rev-vdW-DF2 predicts that the band of the O-H stretch of OH bonded to Hf and Si (one mode per cell) at the reacting site before the step O-Hf(OMe)3* + H2S → O-Hf(OMe)2(SH)* + MeOH (earlier: Hf(OMe)4 monomer binds at O-H and loses OMe as MeOH) on α-cristobalite SiO₂(101) with a single-silanol density of 4.9 nm⁻² (1.6 nm² per periodic cell) (remark: not checked against measurements) has an IR band intensity per simulation cell (electric field along the surface normal) of 14 km/mol. rev-vdW-DF2 gives the band of the antisymmetric Mo-O stretch of O bonded to Mo (one mode per cell) at the reacting site after the step O-H* + O-MoO2Cl* → (O)2MoO2* + HCl (earlier: MoO2Cl2 binds at O-H and loses Cl as HCl) on 2×1-reconstructed (100) face of silicon with each row consisting of identically oriented OH–Si–Si–H dimers (1.2 nm² per periodic cell) (remark: not checked against measurements; the product may have lower forms) an IR band intensity per simulation cell (electric field along the surface normal) of 55 km/mol.